Computed values

| compound | case | theory | remark | E_t − E_v (0/-2), 4H-SiC [eV] |
|---|---|---|---|---|
| Si on C's site near the interface of nitrided SiO2 on the polar faces of 4H-SiC | 3.1 Å into the 4H-SiC from interface 2, the C face, (000-1), of 4H-SiC against nitrided SiO2, at a site bonded to 4 Si | HISS | one site in one model; the same calculation in HSE06 missed its lab check | 3.17 |